{"formula": "MnIrPtGa", "sg": "I-4m2, #119", "case": "Co-for-Ir substitution, 1/8 substitution", "xc": "PBEsol", "length of lattice vector a [Å]": 3.956, "lattice parameter c [Å]": 7.023, "average bond length at the dopant site (12 nearest neighbors) [Å]": 2.662, "ΔV_atom/V_atom [%]": -0.908}